Simulation summary

[r2SCAN+rVV10 with HSE06 band edges] NdOBr(001)/OsSb2(010) (remark: 4f levels left out): valence offset (film less substrate) = -2.29 eV, conduction offset (film less substrate) = 2.32 eV